When Ti2CuRu (#225) (lattice parameters set to RuCuAl2 values) is calculated with SCAN, the N(E) within ~0.2 eV of EF is 0.642 states/eV per atom and the average band velocity magnitude at EF is 3.806 10⁵ m/s.

When Sn3C (#166) is calculated with LDA (VWN), the N(E) within ~0.2 eV of EF is 0.395 states/eV per atom.